drift-diffusion with capture rates from HSE06-corrected PBE levels and PBE couplings run on Te in 3 µm thick Si doped to 1.2 × 10¹⁵ cm⁻³ finished: log10 of the dark current = -18.8 A/cm²